Computed values

a mean-field microkinetic model on RPBE//rev-vdW-DF2 (worse than guessing on published processes) gives Pt thermal ALD on Pt(111) with PtF6 as the precursor and N2H4 as the co-reactant (doses: 10 Pa for 2 s then 100 Pa for 10 s, with 5 s purges) (remark: this model missed its lab check; etching; that may be false, as this functional puts deposition too far uphill) a net growth per cycle (GPC) of Pt at 200 °C of -0.42 atoms/nm², a net growth per cycle (GPC) of Pt at 300 °C of -210 atoms/nm² and a net growth per cycle (GPC) of Pt at 400 °C of -47000 atoms/nm².